Calculated properties

## bare Mo(110) versus chlorinated monoclinic HfO2(-111), with 2.3 terminal Cl and 6.9 bridging Cl per nm², initial uptake of Mo(CO)6 with no inhibitor, precursor at 10 Pa
transition-state theory on optB88-vdW//r2SCAN+rVV10 (no better than guessing on published processes) results
remark: r2SCAN+rVV10 missed its lab check on sticking probabilities; first steps on ideal surfaces, not a film's selectivity; this approach missed its lab check on selectivity; uptake on Mo(110) may be too high
log10 of the uptake rate on Mo(110) over that on chlorinated HfO2 (150 °C): 13.9
log10 of the uptake rate on Mo(110) over that on chlorinated HfO2 (250 °C): 11.8
log10 of the uptake rate on Mo(110) over that on chlorinated HfO2 (350 °C): 10.3